With harmonic transition-state theory on optB88-vdW//rev-vdW-DF2, we obtain for the reaction ring-C6* → chain-C6* on Al-terminated θ-CuAl2(001) (chain-C6: a chain of bare carbon atoms, ring-C6: a ring of bare carbon atoms) (remark: the same calculation in rev-vdW-DF2 missed its lab check on barriers; the surface itself rearranges) a 200 °C forward rate constant, log10(k/s⁻¹) of 1.5, a 300 °C forward rate constant, log10(k/s⁻¹) of 3.6 and a 400 °C forward rate constant, log10(k/s⁻¹) of 5.2.
With harmonic transition-state theory on RPBE//rev-vdW-DF2, we obtain for POF3* dissociation to PF3* + O* at the (0001) surface of ruthenium a 200 °C forward rate constant, log10(k/s⁻¹) of 12.6, a 300 °C forward rate constant, log10(k/s⁻¹) of 12.7, a 400 °C forward rate constant, log10(k/s⁻¹) of 12.7, a log10 of the reverse reaction rate per site in s⁻¹ at unit coverages and 300 °C of 2.1 and a log10 of the reactive uptake coefficient per gas-surface collision at T = 300 °C of -4.2.
With harmonic transition-state theory on r²SCAN+rVV10//rev-vdW-DF2, we obtain for the reaction Co(tmeda)(C2H5)Cl* → Co(tmeda)Cl* + C2H5* on Al/Co-terminated CoAl(110) (tmeda: tetramethylethylenediamine) (remark: the same calculation in rev-vdW-DF2 missed its lab check on barriers; the energy of spin polarization is rev-vdW-DF2's; the program warned about an electronic state; may be too high, as its change with spin is borrowed; a lower path, on which other bonds change too, may exist; no saddle, as the path falls straight to the products; the slab's lower magnetic state isn't used) a 200 °C forward rate constant, log10(k/s⁻¹) of 7.4, a 300 °C forward rate constant, log10(k/s⁻¹) of 8.5 and a 400 °C forward rate constant, log10(k/s⁻¹) of 9.2.
Calculations on decomposition of adsorbed MoO2(CH3)F to adsorbed MoO2F and adsorbed CH3 on the Mo(110) surface with harmonic transition-state theory on RPBE//rev-vdW-DF2 yield a 200 °C forward rate constant, log10(k/s⁻¹) of 11.0, a 300 °C forward rate constant, log10(k/s⁻¹) of 11.4, a 400 °C forward rate constant, log10(k/s⁻¹) of 11.7 and a log10 of the reverse reaction rate per site in s⁻¹ at unit coverages and 300 °C of 5.1.
With harmonic transition-state theory on r²SCAN+rVV10//rev-vdW-DF2, we obtain for the reaction Rh(CO)* → Rh* + CO* on Si-terminated MnP-type RhSi(011) (axes b < a < c) (remark: the same calculation in rev-vdW-DF2 missed its lab check on barriers) a 200 °C forward rate constant, log10(k/s⁻¹) of -1.3, a 300 °C forward rate constant, log10(k/s⁻¹) of 1.1, a 400 °C forward rate constant, log10(k/s⁻¹) of 2.9 and a log10 of the reverse reaction rate per site in s⁻¹ at unit coverages and 300 °C of 10.1.
Calculations on Br loss from SiBr2Cl2* to give SiBrCl2* and Br* on Si-terminated C49-TiSi2(021) (a axis shortest, b axis longest) with harmonic transition-state theory on r²SCAN+rVV10//rev-vdW-DF2 (remark: the same calculation in rev-vdW-DF2 missed its lab check on barriers; the saddle is mainly another motion than the bond's breaking) yield a 200 °C forward rate constant, log10(k/s⁻¹) of 6.3, a 300 °C forward rate constant, log10(k/s⁻¹) of 7.4, a 400 °C forward rate constant, log10(k/s⁻¹) of 8.2, a log10 of the reverse reaction rate per site in s⁻¹ at unit coverages and 300 °C of -5.4 and a log10 of the reactive uptake coefficient per gas-surface collision at T = 300 °C of -6.3.
With harmonic transition-state theory on r²SCAN+rVV10//rev-vdW-DF2, we obtain for the reaction SiHF3* → SiHF2* + F* on Rh(111) (remark: the same calculation in rev-vdW-DF2 missed its lab check on barriers; it probably has a faster way to split; DFT didn't follow the whole path; the slab's lower magnetic state isn't used) a 200 °C forward rate constant, log10(k/s⁻¹) of 4.1, a 300 °C forward rate constant, log10(k/s⁻¹) of 5.4, a 400 °C forward rate constant, log10(k/s⁻¹) of 6.4, a log10 of the reverse reaction rate per site in s⁻¹ at unit coverages and 300 °C of 10.0 and a log10 of the reactive uptake coefficient per gas-surface collision at T = 300 °C of -6.9.
Calculations on the reaction SiClF2* → SiF2* + Cl* on Si-terminated PtSi(011) (axes b < a < c) with harmonic transition-state theory on RPBE//rev-vdW-DF2 yield a 200 °C forward rate constant, log10(k/s⁻¹) of 5.5, a 300 °C forward rate constant, log10(k/s⁻¹) of 6.7, a 400 °C forward rate constant, log10(k/s⁻¹) of 7.6 and a log10 of the reverse reaction rate per site in s⁻¹ at unit coverages and 300 °C of 5.5.